First-principles data

r2SCAN+D3(BJ)-ATM gives the (11-20) surface of rhombohedral Ba2PtGa intermetallic (R3m) (6.7 Å thick) a computed band-gap energy of 0.00 eV.
optB88-vdW gives a neutral H interstitial defect in tetragonal ordered BaIn3.5Al0.5 (P-4m2) (40-atom supercell) a density of electronic states g(E) within roughly 0.4 eV on either side of the Fermi level of 0.304 states/eV per atom.
WC gives Cu substituting for Bi in SrBi2O6 (P-31m) (1 in 6) (remark: doubtful: it includes the strain energy of another functional's geometry) a substitutional energy of 3.62 eV.
DFT (r2SCAN) gives the (101) surface of tetragonal Rh2NiGa3 intermetallic (P4/mmm) (11.3 Å thick) an average nearest-neighbor distance of 2.485 angstrom, a z_max − z_min of the slab's atomic positions of 10.19 angstrom and a shortest interatomic distance of 2.380 angstrom.
PET-OMat-S (machine-learned potential) gives hexagonal MoNi2 intermetallic (P6/mmm) (remark: without LO-TO splitting) a top zone-centre optical mode of 305 cm^-1.
r2SCAN+SOC gives the (001) surface of scheelite-type NdAsO4 (5.7 Å thick) an electron affinity of 4.79 eV.
PET-OMat-S (machine-learned potential) gives tetragonal Rh3NiZn4 intermetallic (P4/mmm) a formation energy per atom of -0.35 eV/atom.
DFT (r2SCAN) predicts that a 2D slab of trigonal ZrSn2Se6 (zirconium tin selenide) (P-31m) (number of layers: 2) has a computed minimum direct energy gap of 0.797 eV.
DFT (PBEsol) predicts that the (100) surface of orthorhombic ordered InP0.5As0.5 (Pmn2_1) (6.3 Å thick) has an electron affinity of 4.60 eV.
TASK gives the (110) surface of cubic BaPdGe (barium palladium germanide) (P2_13) (14.3 Å thick) a density of electronic states g(E) within roughly 0.2 eV on either side of the Fermi level of 0.282 states/eV per atom.
DFT (r2SCAN) predicts that a Lu-on-Pt substitution in fluorite-type Sn2Pt (substituted fraction x = 1/8) has a substitutional energy of 1.86 eV.
r2SCAN+D3(BJ) gives the (100) surface of tetragonal MgAgZn2 intermetallic (I-4m2) (6.1 Å thick) (remark: doubtful: the cell's symmetry or starting geometry may have kept it from a lower structure) a WF of 4.08 eV.
DFT (LDA) predicts that the (11-20) surface of trigonal CaCu2As2 (calcium copper arsenide) (P-3m1) (8.0 Å thick) has a density of electronic states g(E) within roughly 0.2 eV on either side of the Fermi level of 0.609 states/eV per atom.
MACE-MPA-0 (machine-learned potential) predicts that trigonal ordered In0.5Ga0.5Sb (P3m1) has a bulk modulus of 44 GPa.
SevenNet-l3i5 (machine-learned potential) gives a neutral He interstitial defect in hexagonal NaO (sodium oxide) (P6_3/mmc) (32-site supercell, μ_O at the O-rich limit) a ΔEf of 0.98 eV.
rVV10 gives a Sr-on-Cs substitution in tetragonal CsKPdH4 (cesium potassium palladium hydride) (I-4m2) (substituted fraction x = 1/4) a substitutional energy of -0.86 eV.
DFT (r2SCAN) gives Sb substituting for Zn in Zn2HfO4 (C2/m) (1 in 10) a total spin magnetic moment of the cell of 1 μ_B and a highest spin magnetic moment among all atomic sites of 0.145 μ_B.
DFT (r2SCAN) gives a neutral vacancy on the Sb sublattice (5-fold site) in tetragonal Zr2PdSb3 (zirconium palladium antimonide) (P-4m2) (24-atom supercell) a mean outward displacement of first-shell atoms from the defect site of 0.108 angstrom and a maximum host-atom displacement Δr_max of 0.173 angstrom.
DFT (LDA) predicts that the (010) surface of orthorhombic ordered Cd0.5Zn0.5O (Pna2_1) (13.7 Å thick) has an E_vac − E_VBM of 6.09 eV.
hybrid DFT (HSE06) gives a neutral Mg-on-Ca antisite (next to 3 Ag, 6 Ca and 5 Mg) in monoclinic Ca3Mg2Ag intermetallic (C2/m) (36-atom supercell) a density of electronic states g(E) within roughly 0.4 eV on either side of the Fermi level of 0.620 states/eV per atom.
r2SCAN+rVV10 predicts that H substituting for O (3-fold site) in YSeO3F (P21/c) (1 in 12) (remark: doubtful) has a computed widest band gap in the vicinity of the Fermi level of 1.758 eV.
hybrid DFT (HSE06) predicts that the (110) surface of cubic MgHfZn2 intermetallic (Fm-3m) (9.1 Å thick) has a WF of 4.39 eV.
DFT (r2SCAN) gives an Al-on-Ge substitution in pyrochlore Lu2Ge2O7 (Fd-3m) (substituted fraction x = 1/8) an a-axis lattice constant of 9.810 angstrom, an average nearest-neighbor distance at the 6-coordinate dopant site of 1.908 angstrom and a relative variation of the volume per atom of -0.142 %.
SG4 predicts that monoclinic Y2Ag2MgGa2 intermetallic (C2/m) has a formation energy per atom of -0.43 eV/atom.
DFT (PBEsol) gives a neutral vacancy on the K sublattice in orthorhombic KCNS (32-atom supercell) (remark: doubtful: the moment doesn't fit the electron count, so bands are partly filled on this k-mesh) a total spin magnetic moment of the cell of 0.557 μ_B and a highest spin magnetic moment among all atomic sites of 0.038 μ_B.
PET-OMat-S (machine-learned potential) gives orthorhombic Ce2CuPtIn intermetallic (Pmc2_1) a volume of 23.0 Å3/atom.
DFT (PBEsol) predicts that the (110) surface of Zr2PdAl (P4/mmm) (10.6 Å film) has a WF of 3.95 eV.
MACE-MPA-0 (machine-learned potential) predicts that Pd6Ga6Al2Cd (R-3) has a formation energy per atom of -0.55 eV/atom.
DFT (r2SCAN) gives a P-on-Te substitution in monoclinic CsAlTe2 (cesium aluminum telluride) (C2/c) (substituted fraction x = 1/24) a substitutional energy of 1.68 eV.
HSE12 gives the (110) surface of orthorhombic B2NP (Pmc2_1) (5.0 Å thick) (remark: doubtful: it includes the strain energy of another functional's geometry) a surface energy of -0.24 J/m².
PBEsol+SOC predicts that a Sr-on-U substitution in orthorhombic UWB4 (uranium tungsten boride) (Cmmm) (substituted fraction x = 1/4) (remark: doubtful) has a total spin magnetic moment of the cell of 1.879 μ_B.
DFT (r2SCAN) gives the (010) surface of rhombohedral HNiOCl (R3m) (8.1 Å thick) a net spin moment of 0.50 μB/atom.